Computed values

## hexagonal graphite (carbon), +1.5% axial strain in the [1-100] direction
LDA results
power reflection coefficient at 589 nm: 28.61 %
n at 589 nm: 2.607
k at 589 nm: 1.264
n at 193 nm: 0.919
k at 193 nm: 0.443
expt.: unstrained C (graphite, P63/mmc): refractive index 2.52 (at 550 nm, ellipsometry)

## intermetallic AgCu8 (space group I4/mmm)
MACE-MPA-0 (machine-learned potential) results
ΔH_f: 0.0 eV per atom